| crystal | case | theory | remark | transition level above valence band of amorphous InGaZnO4 (+2/+1) [eV] |
|---|---|---|---|---|
| substitutional copper (Cu_Ga) with additional hydrogen near the a-SiO2/a-InGaZnO4 heterointerface | 2.8 Å into the amorphous InGaZnO4 from interface 1 | HSE | one site in one model; a metastable level; involves a charge at which the stack's own anions bond to each other; not checked against measurements | 1.24 |
| substitutional nitrogen (N_O) with additional hydrogen near the a-Al2O3/a-InGaZnO4 heterointerface | 6.6 Å into the amorphous InGaZnO4 from interface 2 | TASK | one site in one model; a metastable level in HSE06; includes a wider rearrangement of the stack; its depth differs with its charge; the same calculation in HSE06 missed its lab check | 1.39 |